DFT results

Q: What does DFT-HSE06 give for a random alloy of RuSi0.625Ge0.375 (P213)?
A: The theoretical band gap is 0.66 eV.

Task: estimate the r2SCAN+U result for monoclinic MoO(PO4) (Cc, no. 9).
Answer: theoretical band gap 1.84 eV